saddle point for the gas-phase TaF5 + Si2H6 → TaHF4 + SiH3SiH2F ligand-exchange reaction, along the singlet reaction coordinate | ωB97X-D3(BJ) | breaking tantalum–fluorine bond distance 2.06 Å | Mayer bond index of the breaking Ta···F bond 0.50 | breaking silicon–hydrogen bond distance 1.72 Å | Mayer bond index of the breaking Si···H bond 0.44 | length of the forming Ta–H bond 1.89 Å | Mayer bond order of the forming Ta-H bond 0.50
α-cristobalite SiO2(101) with 4.9 single silanols per nm², C atom (in C10H18HfNO; bonded to H, O and 2 C) of the adsorbed product of the step O-Hf(C5H5)(NMe2)2* + iPrOH → O-Hf(C5H5)(NMe2)(OiPr)* + HNMe2 (earlier: HfCp(NMe2)3 binds at O-H and loses NMe2 as HNMe2), coverage 0.61 per nm² | r2SCAN ΔSCF on r2SCAN+rVV10 geometries (remark: its lab check passed, but had no case like this; the product may have lower forms) | E_B(C 1s) (adsorbate-free surface E_vac = 0, calibrated to one experimental line) 291.88 eV
YF3(010), ligand transfer F* + Hhfac → hfac* + HF, which hands hfac to a top Y atom (originally bonded to 8 F), 1.66 nm² cell | r2SCAN+rVV10 | Bader charge of the reacting F at the TS -0.78 e | Bader charge of the reacting H at the TS 0.76 e
w-indium nitride, interstitial Mg (Mg_i) | r²SCAN | QTAIM charge of the Mg atom with the defect in the +2 charge state 1.69 e
an isolated pair of neutral V and Sr atoms, lowest electronic state found, relative to the separate atoms | scalar-relativistic ωB97M-V (remark: not checked against measurements) | two-body interaction energy at 0.25 Å separation 9174.6 eV | two-body interaction energy at 0.3 Å separation 6054.7 eV | two-body interaction energy at 0.35 Å separation 4144.1 eV | two-body interaction energy at 0.4 Å separation 2839.1 eV | two-body interaction energy at 0.45 Å separation 2017.4 eV | two-body interaction energy at 0.5 Å separation 1483.9 eV
the gas-phase dissociative ionization e⁻ + tBuSH → tBu⁺ + SH + 2 e⁻, parent molecule: tert-butanethiol | CCSD(T)//ωB97X-D3(BJ) (remark: not checked against measurements) | reaction threshold energy from thermochemistry at 0 K 9.88 eV
GaBr2⁻ formation by electron attachment to gas-phase GaBr2I with loss of a neutral iodine atom | CCSD(T)//ωB97X-D3(BJ) (remark: not checked against measurements) | reaction threshold energy from thermochemistry at 0 K -0.32 eV
a single In adatom on graphene | transition-state theory on r2SCAN+rVV10 (remark: this method missed its lab check on barriers; the prefactor is assumed, and may be tenfold off) | per-path rate constant for hopping in the lowest-barrier direction at 25 °C 2.4e+11 s⁻¹